DFT results

When ReTe2 (space group P63/mmc) is calculated with rev-vdW-DF2, the volume is 26.1 Å³/atom.
We ran MACE-MPA-0 (machine-learned potential) on Zr4ZnPbC2 (space group P-6m2) and found that its volume is 17.8 Å³/atom.
We ran PBE on ordered Ba0.5Sr0.5CuO2 (space group Amm2, #38) (under uniaxial strain of +0.8% in the [100] direction) and found that its volume is 16.1 Å³/atom.
We ran LDA on moncheite (PtTe2) and found that its lowest optical phonon at the zone centre (negative if imaginary) is 105.5 cm⁻¹.
We ran SevenNet-0 (machine-learned potential) on NaHNb2O6 (space group R3, #146) and found that its lowest optical phonon at the zone centre (negative if imaginary) is -1549 cm⁻¹.
When a two-dimensional structure of Bi2Te3 is calculated with HSE06@PBE, the theoretical band gap is 1.45 eV.
Experiment gives unstrained HfO2 (phase not stated) a band gap of 5.65 eV (300 K). We ran GW (G0W0 from PBE) on HfO2 (space group Pca21) (+2.4% biaxial strain in the (010) plane) and found that its theoretical band gap is 5.99 eV.
When ordered Au3Ga0.5Al0.5F6 (space group R-3m, #166) (at p = 10 GPa) is calculated with PBEsol, the lattice constant a is 6.204 Å, the lattice constant c is 22.85 Å, the density is 9.855 g/cm³, the mean distance to the nearest neighbour is 1.991 Å, the shortest distance from Ga to its first shell of neighbours is 1.869 Å and the longest distance from Ga to its first shell of neighbours is 1.869 Å.
In the lab, Nb2O5 (α) shows an electron mass of 4 m_e (oxygen-deficient, n-type, Seebeck effect). When B-Nb2O5 (space group C2/c) (-1% uniaxial strain along [010]) is calculated with PBE, the mean electron mass is 1.19 m_e.
When ε-Fe (uniaxial ε_[11-20] = +3%, ε_⊥ = 0) is calculated with EAM (force field), the energy relative to the unstrained cell is 4.165 meV/atom and the uniaxial stress, positive in tension is 3.243 GPa.
We ran PBEsol on Cu6AlGe (space group Pmm2, #25) ((100) biaxial strain, ε = -2%) and found that its volume is 11.8 Å³/atom.
We ran HSE03 on a sheet of AsSbSeTe2 and found that its theoretical smallest direct gap is 1.047 eV.